Simulation summary

| Formula | Symmetry | Functional | Energy of formation [eV/atom] |
|---|---|---|---|
| TbTiO3F | C2/m | HSEsol | -3.69 |